Calculated properties

formula	system	method	remark	potential energy U, with U = 0 for the slab at rest and the projectile infinitely far away [eV]
α-cristobalite SiO$_2$(101) with 2.4 –O–Si(CH₃)₃ and 2.4 OH per nm²	one impact of a neutral 25 eV Ar atom, incident along the normal, aimed at a point 0.1 Å from the highest Si atom, on a line that passes 0.87 Å from H 2.2 Å above the top and 1.28 Å from C 1.2 Å above the top, slab at 0 K, at the moment of the greatest force on the projectile	HSE06 on r2SCAN geometries	not checked against measurements; one trajectory, not a mean	13.35
β-Si3N4(0001) with 6.0 NH2 and 6.0 NH per nm², after 4.0 exchanges per nm² of NH2 for F	one impact of a neutral 25 eV Ar atom, incident along the normal, aimed at a point 0.1 Å from the highest Si atom, on a line that passes 0.54 Å from H 0.8 Å above the top and 0.95 Å from N at the top, slab at 0 K, at the moment of the greatest force on the projectile	r2SCAN	not checked against measurements; one trajectory, not a mean	14.95
initially adsorbate-free p(2×2) asymmetric-dimer Si(100) slab with Cl added at an areal density of 10.2 nm⁻²	one impact of a neutral 15 eV Ar atom, incidence 0° from the normal, target 0.1 Å from the outermost atom, Cl, straight path 0.10 Å from Cl elevated 1.0 Å above the top and 1.68 Å from Si at the top, T$_{slab}$ = 0 K, at the projectile's maximum-force instant	RPBE on r2SCAN geometries	not checked against measurements; one trajectory, not a mean	7.50